zincblende gallium monoarsenide (space group F-43m), Ga-site Zn neighboring a vacant As site, N↑ − N↓ equivalent to 1 μB at q = +1 and 0 μB at q = 0, higher-lying local minimum at q = 0; DD-r2SCAN (remark: one charge is never the lowest (negative U)); transition level above valence band (+1/0) 0.14 eV; transition level below conduction band (+1/0) 1.21 eV